Computed values

When intermetallic YHf$_2$Re$_6$ (Cmcm, no. 63) is calculated with DFT (r2SCAN), the calculated band gap is 0.00 eV.

When palladium iridium sulfide (Pd$_7$IrS$_8$) (P$\bar{4}$, no. 81) is calculated with DFT (r2SCAN), the ΔE$_f$ is -0.41 eV atom⁻¹.

When tin oxide (Sn$_5$O$_6$) (P2$_1$/c, no. 14) is calculated with hybrid DFT (HSE06), the calculated band gap is 2.12 eV.

In the lab, ZnAl2Se4 (I-4) shows a density of 4.37 g/cm³ (chalcopyrite type). When defect chalcopyrite zinc aluminum selenide is calculated with r²SCAN+rVV10, the mass per unit volume is 4.35 g/cm3, the decomposition energy ΔE$_d$ (compound minus competing phases) is -28 meV atom⁻¹ and the atomisation energy per atom is 3.83 eV atom⁻¹.